DFT results

Within ωB97M-V//r²SCAN+rVV10 with a CCSD(T) cluster correction, the reaction O-AlMeCl* + NH3 → O-AlCl(NH2)* + CH4 (co-reactant's ligand exchange; following O-H* + AlMe2Cl → O-AlMeCl* + CH4; the grafted Al is bonded to one O and one OH of the surface) on α-cristobalite SiO2(101) with 4.9 single Si-OH groups per nm² (1.63 nm² cell) (remark: r2SCAN+rVV10 missed its lab check on barriers; the saddle covers only part of the step) is found to have an Ea from the adsorbed state of 1.49 eV, a transition-state energy relative to the separated reactants of 0.28 eV and an Eb,rev referenced to the adsorbed products of 1.30 eV. Within rev-vdW-DF2//r²SCAN+rVV10, the reaction MoO2Br2 → MoO2Br* + Br* (opening one of the surface's Si-Si bonds) on H-terminated Si(100)-(2×1), one H per surface dimer atom (1.18 nm² cell) (remark: r2SCAN+rVV10 missed its lab check on barriers; a lower path may exist) is found to have an activation barrier relative to the adsorbed state of 1.66 eV and a transition-state energy relative to the separated reactants of 1.25 eV.